Calculated properties

The (001) surface of CoCu8 [I4/mmm] (3.6 Å film) was studied in HSE06 hybrid DFT (remark: doubtful: the k-mesh, or the interpolation on it, may be too coarse), where its work function equals 4.46 eV.
Within HSE06 hybrid DFT, a (11-20) slab of AuNi2PtSc4 [R-3m] (9.1 Å thick film) is found to have a work function of 3.44 eV.
Bi_Se (site 3 of 4) in In8Te3Se4S [P3m1] (substitution level 1/12) was studied in r2SCAN+D3(BJ)-ATM (remark: doubtful: it includes the strain energy of another functional's geometry), where its substitution energy equals 2.05 eV.
Within MS-B86bl, CuRh2Sr3 [R-3c] is found to have a density of states within about 0.4 eV of the Fermi level of 0.617 states/eV per atom.
A (110) slab of Cu2HfSc3 [P4mm] (6.7 Å thick film) was studied in DFT (PBEsol), where its density of states within about 0.2 eV of the Fermi level equals 1.381 states/eV per atom and its largest spin moment on one atom equals 0.000 μB.
Within r2SCAN+rVV10, a (100) slab of CrNa2O4 [I-42m] (5.5 Å thick film) is found to have a surface energy of 0.32 J/m2.
A (100) slab of GaPd2MgSr [I-4m2] (6.3 Å thick film) was studied in mBEEF, where its calculated band gap equals 0.00 eV.
Within DFT (PBEsol), Br_O (6-fold site) in Cu2SrO3 [Pmmn] (substitution level 1/24) is found to have a density of states within about 0.4 eV of the Fermi level of 0.311 states/eV per atom.
Within HSE06 hybrid DFT, V_Zn^{0} in Zn2TiHf [Fm-3m] (cell size N_atoms = 32) is found to have a density of states within about 0.4 eV of the Fermi level of 0.478 states/eV per atom.
A (001) slab of HfY2O5 [Cmcm] (5.4 Å thick film) was studied in DFT (PBEsol), where its calculated smallest direct gap equals 2.860 eV.
The (11-20) surface of SrBiO3 [R-3] (12.2 Å film) was studied in rVV10 (remark: doubtful: it includes the strain energy of another functional's geometry), where its surface energy equals 0.76 J/m2.
V_B^{0} (3-fold site) in CsB3H8 [Cmcm] (72-site supercell, all Δμ = 0 relative to the elemental phases) was studied in DFT (PBEsol) (remark: doubtful: a label or description may not fit the structure that was computed), where its formation energy equals 2.60 eV.
Ga3Al2As3Sb2 [Cm] was studied in PET-MAD-S 1.6 (machine-learned potential), where its bulk modulus equals 60 GPa.
Within HSE06 hybrid DFT, a neutral Se-on-Ga antisite in Ga2Se3 [I41md] (40-atom cell) is found to have a mean outward shift of the defect site's first shell of neighbours of 0.172 Å and a largest shift of a host atom of 0.438 Å.
Within DFT-LDA, H_i^{0} in YNa2KI6 [R3] (cell size N_atoms = 30) is found to have a net spin moment of the cell of 1 μB and a largest spin moment on one atom of 0.177 μB.
Within optB88-vdW, V_Zr^{0} in ZrNiF6 [R-3] (cell size N_atoms = 32) (remark: doubtful) is found to have a net spin moment of the cell of 6 μB and a largest spin moment on one atom of 1.779 μB.